We ran r²SCAN on a (100) slab of cubic PtCu₃ [Pm3̄m, No. 221] and found that its surface energy is 1.91 J/m².